First-principles data

Compound; Space group; Case; Functional; Remark; Result
MnFe3PtPd; Pmm2; -; HSE06; doubtful: it includes the strain energy of another functional's geometry; formation energy -0.1 eV/atom
cubic Mg6BiSbN; F-43m, #216; +3% biaxial strain in (001), no Poisson relaxation; PET-OMat-S (machine-learned potential); -; "energy relative to the unstrained cell 10.67 meV/atom; mean in-plane stress, positive in tension 2.622 GPa"